DFT results

monoclinic NbPt intermetallic (P2/m), on the lattice of NbRh
functional: GGA-PBEsol
R(589 nm): 59.63 %
RI at 589 nm: 3.521
Im(ñ) at 589 nm: 3.801
RI at 193 nm: 1.694
Im(ñ) at 193 nm: 2.548

tetragonal CaCuTe2 (calcium copper telluride) (P4/mmm), on the lattice of CaAgTe2
functional: r²SCAN
R(589 nm): 20.96 %
RI at 589 nm: 2.334
Im(ñ) at 589 nm: 0.835
RI at 193 nm: 1.735
Im(ñ) at 193 nm: 1.944

monoclinic Mg2Hg2Zn3CuS8 (Pm)
functional: optPBE-vdW
R(589 nm): 18.00 %
RI at 589 nm: 2.440
Im(ñ) at 589 nm: 0.264
RI at 193 nm: 2.578
Im(ñ) at 193 nm: 1.667

Hg3ZnSTe3 (R3m)
functional: r²SCAN
R(589 nm): 34.34 %
RI at 589 nm: 3.463
Im(ñ) at 589 nm: 1.086
RI at 193 nm: 1.797
Im(ñ) at 193 nm: 2.039

rhombohedral AgCuCl6 (silver copper chloride) (R-3)
functional: r²SCAN
R(589 nm): 52.23 %
RI at 589 nm: 1.345
Im(ñ) at 589 nm: 2.401
RI at 193 nm: 1.768
Im(ñ) at 193 nm: 0.164

rhombohedral Zr2Ta3Cr intermetallic (R-3m)
functional: WC
R(589 nm): 62.23 %
RI at 589 nm: 3.983
Im(ñ) at 589 nm: 4.165
RI at 193 nm: 1.285
Im(ñ) at 193 nm: 2.669

monoclinic Ag4C4N4Te3S (Pm), +4.5% biaxial strain in the (001) plane, other dimensions held
functional: GGA-PBEsol
R(589 nm): 19.55 %
RI at 589 nm: 2.571
RI at 193 nm: 1.659
Im(ñ) at 193 nm: 1.042

tetragonal MgHfYAg intermetallic (P4mm)
functional: r²SCAN
R(589 nm): 59.65 %
RI at 589 nm: 2.645
Im(ñ) at 589 nm: 3.597
RI at 193 nm: 1.115
Im(ñ) at 193 nm: 1.663

orthorhombic ZnSiO3 (Cmcm)
functional: HSE06+BSE
R(589 nm): 11.17 %
RI at 589 nm: 2.004
measured: ZnSiO3 (amorphous): refractive index = 1.65 (at 589 nm)

cubic NiSeTe (P213)
functional: BEEF-vdW
R(589 nm): 61.06 %
RI at 589 nm: 2.414
Im(ñ) at 589 nm: 3.626
RI at 193 nm: 1.628
Im(ñ) at 193 nm: 1.598

monoclinic BaSrO4 (barium strontium oxide) (C2/m)
functional: TASK
R(589 nm): 7.349 %
RI at 589 nm: 1.744
Im(ñ) at 589 nm: 0.000
RI at 193 nm: 1.910
Im(ñ) at 193 nm: 0.072

monoclinic As2SSe2 (C2/m), at 2 GPa
functional: DFT-LDA
R(589 nm): 52.94 %
RI at 589 nm: 5.034
RI at 193 nm: 1.029
Im(ñ) at 193 nm: 1.938
measured: As2SSe2 (amorphous) at ambient pressure: refractive index = 2.7 (at 1550 nm)

rhombohedral B2Al3N3P2 (R3m)
functional: GGA-PBEsol
R(589 nm): 14.79 %
RI at 589 nm: 1.995
Im(ñ) at 589 nm: 0.628
RI at 193 nm: 2.503
Im(ñ) at 193 nm: 1.950

Ni5ZnAl2 (Cmmm)
functional: r²SCAN
R(589 nm): 63.73 %
RI at 589 nm: 2.217
Im(ñ) at 589 nm: 3.755
RI at 193 nm: 1.737
Im(ñ) at 193 nm: 1.922

orthorhombic Pt5Cu intermetallic (Cmmm)
functional: r²SCAN
R(589 nm): 75.62 %
RI at 589 nm: 2.090
Im(ñ) at 589 nm: 4.974
RI at 193 nm: 1.397
Im(ñ) at 193 nm: 1.333

monoclinic Ga4N3P (Cm)
functional: GGA-PBEsol
R(589 nm): 24.23 %
RI at 589 nm: 2.920
Im(ñ) at 589 nm: 0.223
RI at 193 nm: 2.528
Im(ñ) at 193 nm: 2.109

tetragonal Cs2SnCl4I2 (I4/mmm)
functional: DFT-LDA
R(589 nm): 14.13 %
RI at 589 nm: 2.177
Im(ñ) at 589 nm: 0.221
RI at 193 nm: 2.195
Im(ñ) at 193 nm: 1.062

hexagonal Ti6Bi2P (titanium bismuth phosphide) (P-62m)
functional: r²SCAN
R(589 nm): 51.49 %
RI at 589 nm: 2.654
Im(ñ) at 589 nm: 2.921
RI at 193 nm: 1.609
Im(ñ) at 193 nm: 2.566

tetragonal In2GaTe2S (P4mm), at 2 GPa
functional: TM
R(589 nm): 37.62 %
RI at 589 nm: 3.000
Im(ñ) at 589 nm: 1.799
RI at 193 nm: 1.009
Im(ñ) at 193 nm: 2.141

CaGaNO (Pca21)
functional: r²SCAN
remark: doubtful
R(589 nm): 13.45 %
Im(ñ) at 589 nm: 0.000

tetragonal YS2 (yttrium sulfide) (P42/mnm)
functional: SCAN
R(589 nm): 3.612 %
RI at 589 nm: 1.226
Im(ñ) at 589 nm: 0.364
RI at 193 nm: 2.054
Im(ñ) at 193 nm: 0.784

trigonal Ti6Al2O (titanium aluminum oxide) (P-3m1), at 3 GPa
functional: LAK
R(589 nm): 54.02 %
RI at 589 nm: 3.130
Im(ñ) at 589 nm: 3.190
RI at 193 nm: 1.486
Im(ñ) at 193 nm: 1.695

Ta2MoSiC4 (P3m1)
functional: GGA-PBEsol
R(589 nm): 46.14 %
RI at 589 nm: 2.518
RI at 193 nm: 1.993
Im(ñ) at 193 nm: 2.248

GaAl2N2As (P3m1)
functional: vdW-DF2
R(589 nm): 16.65 %
RI at 589 nm: 2.318
Im(ñ) at 589 nm: 0.340
RI at 193 nm: 2.052
Im(ñ) at 193 nm: 2.052